First-principles data

| crystal | space group | system | theory | result |
|---|---|---|---|---|
| ordered Sr$_{0.5}$Ca$_{0.5}$AgP | P$\bar{3}$m1 | - | TASK | hole mass (harmonic mean over directions) 0.148 m_e |
| KBrCl$_{2}$ | R$\bar{3}$m | - | PBE0 | volume 30 Å³ per atom |
| Sn2SiC | P3m1 | -1% uniaxial strain along [0001] | PBEsol | density of states within about 0.2 eV of the Fermi level 0.193 states/eV per atom; energy relative to the unstrained cell 1.080 meV/atom; uniaxial stress, positive in tension -1.669 GPa |
| SrB$_{2}$PtO$_{6}$ | R$\bar{3}$ | external pressure of 4 GPa | PBEsol | static dielectric constant 9 |